DFT results

HINa$_2$S in P2$_1$/m, P at the S position (P$_\text{S}$), 1 in 8 | hybrid DFT (HSE06) | calculated largest E$_g$ near the Fermi energy: 2.053 eV | calculated gap between the highest occupied and lowest unoccupied levels: 1.522 eV | net magnetic moment of the simulation cell (spin only): 1 μ_B